First-principles data

1. BaCaMg17 in R3m: r²SCAN nearest-neighbour spacing d(Mg–Mg) 3.02 Å, shortest Ca–Mg distance 3.62 Å, shortest Ba–Mg distance 3.73 Å
2. BiIrI6 in C2: r2SCAN+rVV10 shortest Ir–I distance 2.69 Å, shortest Bi–I distance 3.05 Å